Calculated properties

## LaAsO4 (I41/amd)
HSE06 results
computed band gap: 5.66 eV

## Al6SbAs5 (P31m)
PBEsol results
hole mass (harmonic mean over directions): 0.263 m_e
shear modulus (Hill average): 35.93 GPa
Young's modulus (Hill average): 91.77 GPa
highest zone-centre vibration of the computed cell: 356.3 cm⁻¹
energy of mixing from AlSb and AlAs in the P63mc structure: 11.08 meV/atom

## rock-salt TaC(110) surface, thickness t = 11.1 Å
MACE-MPA-0 (machine-learned potential) results
surface energy: 2.65 J/m2
observed: TaC (phase not stated): mean surface energy = 1.29 J/m² (1373 K)

## tetragonal SnO
LDA results
density of states within about 0.2 eV of the Fermi level: 0.050 states/eV per atom

## cesium lead bromide CsPbBr3 (I4/mcm), (100) surface plane, thickness t = 4.2 Å
PBE results
computed smallest direct gap: 1.937 eV

## strontium cadmium fluoride SrCdF4 (R-3m), (11-20) surface plane, thickness t = 7.9 Å
HSE06@PBE results
electron affinity: 2.24 eV

## ZrTiN2 (R-3m), (11-20) surface, 4.7 Å film
PET-MAD-S 1.6 (machine-learned potential) results
surface energy: 3.01 J/m2

## MgZn3O4 (Pm), neutral O vacancy (site 1 of 4), 32-atom cell, from the pure elements
PBEsol results
defect formation energy: 3.86 eV

## MgAl intermetallic (R-3m), (10-10) surface plane, thickness t = 6.2 Å
PBE+D3(BJ) results
remark: doubtful
density of states within about 0.2 eV of the Fermi level: 0.456 states/eV per atom

## RuCoAl4 (R-3m), (11-20) surface, 6.1 Å film
PBE results
work function: 4.33 eV

## WMoSe4 (Pmma), sheet, 3 layers
PBE+D3(BJ) results
ionization energy: 4.91 eV

## Sb2S3 (C2/m), Ge replacing Sb (3-fold site), 1 of 12 replaced
LDA results
remark: doubtful: it includes the strain energy of another functional's geometry
substitution energy: 0.22 eV